When an O atom (bonded to 2 Ga and 1 Zn at 1.83 to 1.92 Å) in amorphous InGaZnO4 of low density (5.24 g/cm³) (defect-free, quenched sample 2) is calculated with r2SCAN with semicore states (remark: such values missed their lab check; a learned potential made the glass), the ¹⁷O quadrupolar coupling constant C_Q is 5.40 MHz.